formula  symmetry  system  method  remark  result
low-density amorphous structure of InGaZnO4 at 5.24 grams per cubic centimetre  -  O atom (bonded to 2 In, 1 Ga and 1 Zn; 2.92 Å from the defect) at an O vacancy holding two H (charge 0; as two H on metals; the missing O was bonded to 2 Ga and 1 Zn; nearest metals Ga at 1.9 Å, Zn at 2.1 Å, Ga at 2.2 Å, In at 3.4 Å and Ga at 3.7 Å)  LAK on r²SCAN geometries  such values missed their lab check; a learned potential made the glass  ¹⁷O quadrupole coupling constant (C_Q) 2.33 MHz
one adsorbed W atom on the bare (100) surface of ZrN  -  -  r²SCAN+rVV10  the program warned about an electronic state  minimum adatom–N distance at the TS of the lowest-barrier hop 2.08 Å; adatom height at the transition state of the easiest hop, relative to the clean surface's outermost atom 1.59 Å; net Bader charge at the saddle point of the lowest-energy hopping path 0.14 e; size of the adatom's Hirshfeld spin moment at the activated state of the easiest hop 1.34 μB
TiN (100), bare  -  reaction Ru(tmm)(CO)3 → Ru(tmm)(CO)2* + CO* (Ru(tmm)(CO)3 = tricarbonyl(trimethylenemethane)ruthenium) at a full inhibitor layer of N,N-dimethylaniline (bound by PhNMe2 → C8H10N* + ½ H2; 2.2 per nm²), 1.78 nm² cell, gas at 10 Pa  transition-state theory on optB88-vdW//r²SCAN+rVV10  not checked against measurements; with estimated vibrations  log10 of the reverse rate constant in s⁻¹ at 250 °C 4.4
gas-phase reaction PBr3 + NH3 → PBr2(NH2) + HBr  -  -  ωB97M(2)//PBE0-D3(BJ)  not checked against measurements  reaction enthalpy at 298 K 3.2 kJ mol⁻¹
the reaction N2* → 2 N* on Ir(111) precovered with 3.9 NH per nm²  -  1.03 nm² cell  optB88-vdW//rev-vdW-DF2  the same calculation in rev-vdW-DF2 missed its lab check on clean surfaces' barriers; the layer rearranges into a lower form than its reference; the barrier may be far too high, as the path may not begin at the reactant's lowest pose; counts from the reactant's rearranged layer; the top may be too high, as its layer is in a higher form than the reactant's; the search may have missed a lower arrangement of the layer  activation energy from the adsorbed reactant 3.01 eV; reverse activation barrier from the separately adsorbed products 2.44 eV
ferroelectric Pca2_1 Hf0.5Zr0.5O2(001) film sandwiched between Mo(110) electrodes under short-circuit conditions  -  8 cation planes thick, ordered alloy, bcc Mo strained to fit the film, abrupt single-domain model, polarization counted from cubic fluorite, with 1/2 N added for each outermost cation at its top interface, at the top electrode  PBEsol with a finer k-mesh on r²SCAN+rVV10 geometries  the same calculation in r2SCAN+rVV10 missed its lab check; includes any change in the interface's bonding  ferroelectric modulation of the electron barrier height (polarisation away from minus towards the electrode) -0.11 eV
amorphous SiO2 with 4.1 OH per nm²  -  MoO2Cl2 adsorbed on a full inhibitor layer of trimethoxy(propyl)silane (bound by Si(nPr)(OMe)3 + H* → SiC5H13O2* + CH4O; 2.8 per nm²), less one molecule per cell,, 1.45 nm² cell, gas at 10 Pa  transition-state theory on ωB97M-V//r²SCAN+rVV10  not checked against measurements; one patch of a glass that a learned potential made; the slab has a lower form; with estimated vibrations  log10 of the equilibrium fractional coverage of the molecular (non-dissociated) precursor state at 400 °C, ignoring its reactions -7.0
clean Ru(0001) surface  -  Si atom (bonded to H and 3 Cl) of intact adsorbed SiHCl3, coverage 0.99 per nm²  r²SCAN on r²SCAN+rVV10 geometries  at best metastable, as a reacted form is lower  net Bader charge of the silicon atom in the ground state 2.79 e; Bader charge on core-ionised Si, counting the hole's positive charge 1.78 e; increase in the adsorbate's Bader electron population with the core hole (an overestimate of the charge transfer) 0.88
amorphous In-Ga-Zn oxide (In:Ga:Zn = 1:3:6)  -  O atom (bonded to 1 Ga and 2 Zn; 3.48 Å from the defect) at an O vacancy (charge +2; the missing O was bonded to 1 Ga and 3 Zn; nearest metals Zn at 2.1 Å, Ga at 2.3 Å, Zn at 2.5 Å, Zn at 2.6 Å and Zn at 3.1 Å)  r2SCAN  not checked against measurements; a learned potential made the glass; includes a lasting rearrangement of the glass; without the cell's charged background, about 0.2 eV higher per unit of positive charge; with the core hole its sign may differ  initial-state chemical shift of the O 1s binding energy from its mean in the defect-free film 0.27 eV; initial-state ΔBE(O 1s) vs. the same atom without the defect 0.25 eV
(001)-cut slab of alpha-PbO2-type TiO2 (Pbcn) with 7 cationic layers and vacuum on both sides  -  indexed on a 4.5 × 5.5 × 4.9 Å cell, bare  r²SCAN+rVV10  not checked against measurements  E_surf (mean of both faces) 1.56 J/m2; magnitude of the vacuum potential step across the slab 0.00 eV
hexagonal LaRh3Si2  P6/mmm, hexagonal  r2SCAN structure  r²SCAN + SOC + Boltzmann transport with a constant relaxation time  the same calculation in r2SCAN missed its lab check on Hall coefficients for a constant mean free path; so anisotropic that a polycrystal's value can lie far from the mean  ordinary RH at 295 K (H ∥ a, low-field limit, negative if electron-like) 0.627 ×10⁻¹⁰ m³/C; normal Hall coefficient at 295 K in a weak magnetic field parallel to c (negative for n-type conduction) -8.40 ×10⁻¹⁰ m³/C; orientationally averaged weak-field ordinary Hall coefficient at 295 K -2.38 ×10⁻¹⁰ m³/C
a 4-layer stack of MoSe2 in AbA BcB CbC BaB stacking  -  sites lettered from the bottom, anions in capitals  LDA  not checked against measurements  calculated bandgap 0.84 eV
gaseous TeBr3⁺  -  singlet, cation of: tellurium tribromide  ωB97X-D3(BJ)  -  harmonic wave number ν̃ of vibration 1 of 6 in order of increasing energy 88 cm-1; harmonic wave number ν̃ of vibration 2 of 6 in order of increasing energy 89 cm-1; harmonic wave number ν̃ of vibration 3 of 6 in order of increasing energy 115 cm-1; harmonic wave number ν̃ of vibration 4 of 6 in order of increasing energy 298 cm-1; harmonic wave number ν̃ of vibration 5 of 6 in order of increasing energy 304 cm-1; harmonic wave number ν̃ of vibration 6 of 6 in order of increasing energy 304 cm-1
adsorbed SiHI2 on tetragonal MoSi2(112) (Si termination, Si precoverage 16.9 nm⁻²)  -  1.24 nm² cell  RPBE//rev-vdW-DF2  the same calculation in rev-vdW-DF2 missed its lab check on clean surfaces; the surface itself rearranges; the layer rearranges into a lower form than its reference; the layer has a lower arrangement that the search missed  reaction energy to form it from the gases HI, SiH4 and H2 -1.54 eV
a-SiO2 on a-InGaZnO4  -  Ga atom (bonded to 4 O at 1.83 to 1.90 Å; 2.4 Å from the defect's centre; 6.0 Å into the amorphous InGaZnO4 from the interface) at an O vacancy with added H (charge +3; 6.3 Å into the amorphous InGaZnO4 from the interface) in a stack  PBEsol ΔSCF on HSE06 geometries  atoms' shifts narrowly missed their lab check; one small model of the interface; includes a wider rearrangement of the stack; atoms move off their sites; the passivant doesn't stay bonded at the defect  EB − ⟨EB⟩ for Ga 2p (average taken inside the amorphous InGaZnO4 without the defect) 0.56 eV; initial-state part of ΔEB(Ga 2p) w.r.t. the mean EB of interior sites in amorphous InGaZnO4 with the defect absent 0.58 eV; final-state term in ΔEB(Ga 2p), taking the interior mean of the defect-free amorphous InGaZnO4 as zero -0.02 eV
bare Mo(110) surface  -  ordered monolayer of the carboxylic acid C5H10O2 (R-COOH → RCOO* + ½ H2, R = butyl), 4.77 molecules per nm², 1 per cell  rev-vdW-DF2  not checked against measurements; a carboxylate has bent over, and binds through its carbon too  energy of reaction per attached molecule starting from the unfunctionalised substrate and the gas (negative if downhill) -2.55 eV; area-normalized reaction energy with respect to the uncoated substrate and the vapor (negative values favorable) -12.1 eV/nm²
H interstitial near the Si4O5N2–Si(001) interface  -  0.5 Å into the amorphous Si4O5N2 from interface 1, bonded to 1 Si at charge +1, bonded to 1 Si at charge -1  r2SCAN  one site in one model; includes a wider rearrangement of the stack; a lower state of another sort isn't counted; the H stays a proton, with its electrons on the stack's own atoms; not converged with the cell's size; the same calculation in HSE06 missed its lab check  Hubbard U of the defect level, U_eff, with q = 0 as the middle charge state -1.34 eV
gas-phase insertion reaction of SiH2 with In(CH3)3 giving In(SiH2CH3)(CH3)2  -  -  r²SCAN-D4//ωB97X-D3(BJ)  -  enthalpy of reaction at 298 K -289.8 kJ mol⁻¹
oxygen interstitial (O_i) in a-In-Ga-Zn-O with In:Ga:Zn = 4:2:3  -  charge 0, as a peroxide ion, with O bonded to In at 2.11 Å, In at 2.29 Å, and O bonded to In at 2.17 Å, In at 2.21 Å  r2SCAN  a learned potential made the glass  O–O bond distance 1.468 Å; ω_max of the defect (harmonic, host fixed) 916 cm-1; average partial charge of that oxygen from Bader analysis -0.71 e
monoclinic YAl3N4  Cm, monoclinic  Ru in an interstitial position (Ru_i), an ordered alloy, with the pure elements as reservoirs  rev-vdW-DF2 with HSE06 band edges  a lower state may be missing; the guest may have taken a host atom's site; not checked against measurements  formation energy (EF = Eg/2) 3.81 eV; stable charge state q at midgap EF 2 e
gas-phase ion-pair formation e⁻ + MoCpMe(CO)3 → MoMe(CO)3⁺ + Cp⁻ + e⁻  -  -  ωB97M-V//ωB97X-D3(BJ)  not checked against measurements  thermodynamic energy threshold E_thr at 0 K 9.57 eV
interstitial molecular O2 in amorphous In-Ga-Zn-O with In:Ga:Zn of 2:1:2  -  at a site beside a void where it rests at charge 0 as a triplet O2 molecule, with O bonded to no metal, and O bonded to no metal  HSE06  a learned potential made the glass; not checked against measurements, and a related check on crystals missed; one site in one model  effective U of the defect 0.44 eV
amorphous silicon oxycarbide with 9% C and no H (modelled as Si42C10O64)  -  one H2 molecule, at one cell's bottleneck, in a ring of 12 Si, 1 C and 11 O atoms, centred 2.84 Å from the nearest atom of the undisturbed glass, closest contact H to O 2.49 Å, at the transition state  r²SCAN+rVV10  the glass is a bond-switching model  overall charge on the molecule by Bader partitioning 0.00 e; bond length r of the molecule 0.744 Å; greatest distance moved by any atom of the glass 0.01 Å; deformation energy of the glass 0.00 eV
tetragonal CuAl2  I4/mcm, tetragonal  substitutional Rh impurity at the Al site (Rh_Al)  r2SCAN  not checked against measurements  defect formation energy relative to the lowest-energy Rh site at the Cu-rich limit where a native defect becomes spontaneous 0.43 eV; defect formation energy relative to the lowest-energy Rh site at the Al-rich limit where a native defect becomes spontaneous 1.76 eV; formation energy relative to the most stable Rh site, at the midpoint of the chemical potential range 1.09 eV